Simulation summary

Task: estimate the HSE06 ΔSCF on r2SCAN+rVV10 geometries result for a C atom (in C2H5; bonded to 2 H and C, and to In of the surface) of reacted InEt3 (split into C4H10In (on O) and C2H5 (on In)) on clean amorphous InGaZnO<sub>4</sub> surface (surface coverage 0.86 nm⁻²) (remark: its lab check passed, but had no case like this; one small patch, and a learned potential made the glass; other products may be lower).
Answer: binding energy E<sub>b</sub> of the carbon 1s level with respect to the vacuum level of the surface without adsorbates (calibrated to one measured line) 289.98 eV

Q: What does r2SCAN+rVV10 give for one H2O molecule in amorphous-phase Sc<sub>2</sub>O<sub>3</sub> (most stable site in a single supercell, center 2.3 Å from the nearest unperturbed host atom, shortest guest–host distance d(H–O) = 1.46 Å, static) (remark: a learned potential made the glass; for the intact gas, which may also react with the glass)?
A: The maximum guest harmonic frequency in the frozen-host approximation is 2920 1/cm, the 2nd highest harmonic vibrational wavenumber of the guest in the rigid glass is 2260 1/cm, the 3rd highest harmonic eigenfrequency of the guest with the glass immobilised is 1600 1/cm, the harmonic vibrational frequency of the guest's 4th highest mode with the glass atoms frozen is 1180 1/cm, the harmonic vibrational frequency of the guest's 5th highest mode with the glass atoms frozen is 880 1/cm and the harmonic vibrational frequency of the guest's 6th highest mode with the glass atoms frozen is 800 1/cm.

Q: What does RPBE on rescaled r2SCAN geometries give for RuSi (ruthenium monosilicide) [Pm-3m, No. 221] (remark: not checked against measurements)?
A: The bulk ballistic conductance per unit area along [1-21] at 300 K is 0.444 ×10¹⁵ S/m².

Task: estimate the RPBE on rescaled r2SCAN geometries result for a free-standing 0.6 nm diameter [100] nanowire of CuAl<sub>2</sub> (copper dialuminide) [I4/mcm, No. 140] (wire stoichiometry Al<sub>8</sub>Cu<sub>4</sub>, 12 atoms in the 1D unit cell, temperature 300 K, axial current flow) (remark: not checked against measurements; partly reconstructed from the ideal cut).
Answer: conductance in the ballistic limit (Fermi energy shifted by -0.2 eV) 2.89 G₀, conductance in the ballistic limit (Fermi energy shifted by -0.1 eV) 3.22 G₀, conductance in the ballistic limit (Fermi energy shifted by +0.1 eV) 2.91 G₀ and conductance in the ballistic limit (Fermi energy shifted by +0.2 eV) 3.87 G₀

Task: estimate the r²SCAN result for an O atom (bonded to 1 In, 1 Ga and 2 Zn; 3.61 Å from the defect) at an O vacancy holding two H (charge 0; as two H on metals; the missing O was bonded to 1 Ga and 3 Zn; nearest metals Ga at 1.8 Å, Zn at 2.0 Å, Zn at 2.2 Å, Zn at 2.2 Å and Ga at 3.0 Å) in In-Ga-Zn oxide (amorphous, 1:3:2 metal atomic ratio) (remark: such values missed their lab check; a learned potential made the glass).
Answer: ¹⁷O C_Q -1.85 MHz and quadrupolar asymmetry 0.39

Task: estimate the PBEsol ΔSCF on r2SCAN geometries result for the fluorine–vacancy complex (F<sub>O</sub>–Va<sub>O</sub>) in ordered Hf<sub>0.5</sub>Zr<sub>0.5</sub>O<sub>2</sub> [Pc, No. 7] (polar orthorhombic phase, Hf and Zr in alternate (001) planes, charge +1, on the O site with 2 Hf at 2.12 to 2.24 Å and 2 Zr at 2.15 to 2.26 Å and the O site with 2 Hf at 2.04 to 2.13 Å and 1 Zr at 2.17 Å, atom: O with 2 Hf at 2.11 to 2.15 Å and 2 Zr at 2.18 to 2.23 Å, 2.7 Å from the defect) (remark: such values missed their lab check).
Answer: O 1s BE shift referenced to the same crystallographic site in the pristine host 0.37 eV and O 1s XPS chemical shift vs. the mean of all oxygen sites in the defect-free crystal 0.59 eV

Q: What does GGA-PBEsol give for graphene with an adsorbed Mn_4 cluster (lowest-energy structure found, unreacted with the surface) (remark: the same calculation in r2SCAN+rVV10 missed its lab check)?
A: The cluster binding energy per atom vs. separated adatoms on the surface (positive = bound) is 1.42 eV, the ΔE for detaching one adatom to infinite separation on the surface is 2.02 eV, the per-atom atomisation energy of the adsorbed cluster into gas-phase atoms, leaving the clean slab is 1.90 eV and the energy to split into supported clusters of 2 and 2 atoms is 2.96 eV.

Task: estimate the DD-r2SCAN result for a tin substitutional on gallium (Sn<sub>Ga</sub>) in beta-gallium sesquioxide [C2/m, No. 12] (lowest-energy structure taken separately for each charge) (remark: not checked against measurements).
Answer: lowest eigenvalue of the elastic dipole tensor in charge state +1, with the Fermi level at the VBM (positive for lattice expansion) 6.5 eV, P<sub>2</sub> (principal elastic dipole components ordered P<sub>1</sub> ≤ P<sub>2</sub> ≤ P<sub>3</sub>, positive = expansive), q = +1, E<sub>F</sub> = E<sub>VBM</sub> 8.4 eV and maximum eigenvalue of the elastic dipole tensor P<sub>ij</sub> for q = +1 and E<sub>F</sub> = E<sub>VBM</sub> (positive = expansive) 8.4 eV

Q: What does HSE give for wurtzite GaN with 33.3% Er on the cation sublattice (single-domain, fully relaxed Ga<sub>32</sub>Er<sub>16</sub>N<sub>48</sub> supercell, one special quasi-random structure) (remark: not checked against measurements)?
A: The piezoelectric constant e<sub>33</sub> is 1.74 C/m2, the piezoelectric constant e<sub>31</sub> is -0.60 C/m2, the piezoelectric constant e<sub>15</sub> is -0.30 C/m2 and the effective thin-film piezoelectric coefficient e<sub>31</sub>,f is -1.52 C/m2.

Q: What does ωB97M(2)//PBE0-D3(BJ) give for the gas-phase reaction S(OH)2 → S(OH) + OH (remark: not checked against measurements)?
A: The BDE_298 is 312.3 kJ/mol.

Q: What does PBEsol + non-self-consistent spin-orbit coupling on rescaled r2SCAN geometries give for a free-standing 0.48 nm thick (100) film of W [Im-3m] (3 atomic layers, 300 K, current along [011]) (remark: not checked against measurements; functionals differ widely on its moments; run without spin, though it may be magnetic)?
A: The ballistic conductance divided by width (G<sub>b</sub>/W) is 9.42 G₀/nm, the ballistic conductance per unit area is 1.54 ×10¹⁵ S/m², the (G<sub>bal</sub>/A)/(G<sub>bal</sub>/A)_bulk is 1.87 and the bulk-normalized conductivity (CRTA, same τ as bulk) is 0.835.

Q: What does rev-vdW-DF2 give for Ti_Mo in Mo<sub>3</sub>Si(110) (Si-terminated, site depth 2.4 Å)?
A: The z(Ti) − z(top atoms of clean surface) is -2.39 angstrom, the off-centre displacement of the titanium atom is 0.03 angstrom, the shortest Ti–Mo distance is 2.47 angstrom, the shortest Ti–Si distance is 2.53 angstrom, the QTAIM charge of Ti is 1.07 e and the maximum host-atom displacement is 0.03 angstrom.

Q: What does PBE0-D3(BJ)//ωB97X-D3(BJ) give for the gas-phase dissociative electron attachment e⁻ + Zn(iPr) → Zn + iPr⁻ (remark: not checked against measurements)?
A: The thermochemical threshold E<sub>th</sub>(0 K) is 0.72 eV.

Task: estimate the TASK on r2SCAN geometries result for In2O3 (Ia-3) with Zr on 3.12% of the In sites (9.5×10²⁰ cm⁻³) (periodic array of neutral dopants, site beside 6 O, at the undoped r2SCAN lattice, site symmetry 2, no spin-orbit coupling) (remark: the same calculation in HSE06 missed its lab check; another form is close in energy, and other methods may prefer it).
Answer: theoretical bandgap shift upon doping, measured between the host-like band edges 0.069 eV

Task: estimate the ωB97M(2)//PBE0-D3(BJ) result for the gas-phase reaction AlCl2(StBu) → AlCl2(SH) + Me2C=CH2 (remark: not checked against measurements).
Answer: one-step activation enthalpy at 298 K 208.9 kJ/mol

Q: What does ωB97M-V//ωB97X-D3(BJ) give for the gas-phase ion-pair formation e⁻ + HfBr(NMe2)2 → HfBr(NMe2)⁺ + NMe2⁻ + e⁻ (remark: not checked against measurements)?
A: The thermochemical threshold E<sub>th</sub>(0 K) is 9.98 eV.

Task: estimate the harmonic transition-state theory on rev-vdW-DF2 result for the reaction Ni(tmeda)(CH3)Cl* → Ni(tmeda)Cl* + CH3* on Al/Ni-terminated NiAl(110) (tmeda: tetramethylethylenediamine) (remark: this method missed its lab check on barriers; the saddle has no imaginary mode on a rigid slab).
Answer: log10 of the site-normalized backward rate constant in s⁻¹ at unit coverages, 300 °C 6.8

Task: estimate the CCSD(T)//ωB97X-D3(BJ) result for the gas-phase dissociation GaH3(thf) → GaH3 + THF (thf: tetrahydrofuran) (remark: not checked against measurements).
Answer: bond dissociation energy D_0 0.77 eV

Q: What does ωB97M-V//ωB97X-D3(BJ) give for the gas-phase dissociation RhMe(CO)4⁻ → Rh(CO)4⁻ + CH3 (remark: not checked against measurements; the ion is at best metastable)?
A: The ΔE<sub>diss</sub>(0 K) is -0.05 eV.

Q: What does HSE06 on r2SCAN geometries give for an O atom (bonded to 2 In and 1 Ga; 3.37 Å from the defect) at an O vacancy (charge +2; the missing O was bonded to 2 In, 1 Ga and 1 Zn; nearest metals Ga at 2.0 Å, In at 2.1 Å, In at 2.5 Å, Zn at 2.6 Å and Zn at 3.2 Å) in In-Ga-Zn oxide (amorphous, 4:2:3 metal atomic ratio) (remark: such values missed their lab check; a learned potential made the glass)?
A: The ¹⁷O C_Q is 3.94 MHz.

Q: What does DD-PBE0 on r2SCAN geometries give for bismuth interstitial in amorphous SiO<sub>2</sub> (total charge 0, sample mean over the set of cells) (remark: not checked against measurements; a learned potential made the glass; charge or spin leaves the guest in some cells)?
A: The ΔE‡ for 10 Å migration from the lowest-energy site is 2.30 eV.

Q: What does PBEsol on r2SCAN geometries give for slip by 1/3[11-20] on (0001) in TiB<sub>2</sub> (titanium diboride) [P6/mmm, No. 191] (interlayer distance across the slip plane: 1.61 Å) (remark: not checked against measurements)?
A: The γ<sub>us</sub> (normal relaxation only) is 3973 mJ/m².

Task: estimate the rev-vdW-DF2 result for the elementary step MoO<sub>2</sub>* + * → MoO* + O* on Mo(321).
Answer: Mo-O bond length in the transition state (breaking bond) 2.34 angstrom, abs(ν<sub>imag</sub>) at the TS, rigid slab 156 1/cm, net Bader charge of the adsorbate at the transition state -1.66 e and ZPE(TS) − ZPE(reactant state) -0.03 eV

Q: What does DD-PBE0 on HSE06 geometries give for an interstitial rhodium atom (Rh<sub>i</sub>) in diamond cubic elemental silicon [Fd-3m, No. 227] (charge 0, spin 1/2, about C2v symmetry, nucleus: Si with 4 Si at 2.32 to 2.40 Å and 1 Rh at 2.41 Å, 2.41 Å from the atom with the most spin, mean of 2 alike) (remark: sensitive to the k-mesh; the isotropic part lacks core polarization)?
A: The A<sub>iso</sub>(²⁹Si) is -6.52 MHz and the b(²⁹Si) (A∥ = a + 2b) is -8.80 MHz.

Q: What does RPBE on r2SCAN geometries give for tantalum on a lattice site (Ta<sub>Zr</sub>) in Zr (zirconium) [P6<sub>3</sub>/mmc, No. 194] (remark: not checked against measurements)?
A: The dissolution energy of Ta, referenced to bulk Ta is 0.64 eV.

Q: What does r2SCAN+rVV10 give for polar orthorhombic Hf<sub>0.5</sub>Zr<sub>0.5</sub>O<sub>2</sub> (space group 29) with a cation-site Ce fraction of 6.25% (stress-free, one Hf<sub>15</sub>Zr<sub>15</sub>Ce<sub>2</sub>O<sub>64</sub> SQS, monodomain, 1 = long axis, 3 = polarization direction with fluorite as the nonpolar reference) (remark: not checked against measurements)?
A: The piezoelectric constant e<sub>33</sub> is -1.61 C/m2, the piezoelectric constant e<sub>31</sub> is -1.58 C/m2, the piezoelectric constant e<sub>32</sub> is -1.68 C/m2, the piezoelectric constant e<sub>15</sub> is -0.21 C/m2 and the piezoelectric constant e<sub>24</sub> is 0.68 C/m2.

Task: estimate the r2SCAN + Boltzmann transport result for SiC/Ir(111) interface with fcc Ir and a thin melt-quenched SiC layer (45×10¹⁴ atoms/cm² in the layer, 2-sample average, 102 Å² lateral cell) (remark: this method missed its lab check; a learned potential made the layer).
Answer: surface diffuseness 1 − p (0 = fully specular) 0.742 and (ρ − ρ<sub>bulk</sub>)·d per surface of a thick film 4.35 μΩ cm nm

Task: estimate the rev-vdW-DF2//r2SCAN+rVV10 result for the reaction MoCl5 → MoCl4* + Cl* at a full inhibitor layer of bis(dimethylamino)dimethylsilane (bound by SiMe2(NMe2)2 → SiC6H17N2* + ½ H2; 1.2 per nm²), less one molecule per cell, on bare Pt(111) surface (surface cell area 1.67 nm²) (remark: not checked against measurements; its electronic state is in doubt).
Answer: ΔE‡ (from the adsorbed state) 0.25 eV

Task: estimate the HSE06 on r2SCAN geometries result for an O atom (bonded to 1 In, 1 Ga and 2 Zn at 1.81 to 2.59 Å) in In-Ga-Zn oxide (amorphous, 1:1:4 metal atomic ratio) (defect-free, melt-quenched sample 2) (remark: such values missed their lab check; a learned potential made the glass).
Answer: ¹⁷O C_Q 2.18 MHz

Q: What does rev-vdW-DF2 give for the reaction Sc(MeCp)* → Sc* + (MeCp)* on Al/Sc-terminated Al3Sc(111) (remark: this method puts whole depositions too far uphill)?
A: The energy of reaction with all species adsorbed separately is 1.30 eV.

Q: What does RPBE on r2SCAN+rVV10 geometries give for one Hf atom on free-standing monolayer h-BN with a 21.8° tilt boundary of pentagons and heptagons, with B-B bonds (remark: the same calculation in r2SCAN+rVV10 missed its lab check)?
A: The binding energy at the most stable site, relative to the free atom (positive = bound) is 0.97 eV and the energy of the lowest-energy site referenced to the adatom on the pristine sheet is -0.85 eV.

Q: What does r²SCAN give for the 12 non-hydroxyl O atoms (those within 4 Å of the defect) at interstitial H (charge -1; as a hydroxyl; nearest metals In at 2.4 Å, Zn at 2.6 Å, In at 2.8 Å, In at 2.8 Å and In at 3.1 Å) in In-Ga-Zn oxide (amorphous, 4:1:1 metal atomic ratio) (remark: not checked against measurements; a learned potential made the glass; metals trap two of the electrons, and in HSE06 such forms are almost never as stable as charge +1; includes a lasting rearrangement of the glass; without the cell's charged background, about 0.2 eV higher per unit of positive charge)?
A: The average O 1s XPS binding-energy shift (initial-state approximation, referenced to the same atoms without the defect) is -0.10 eV.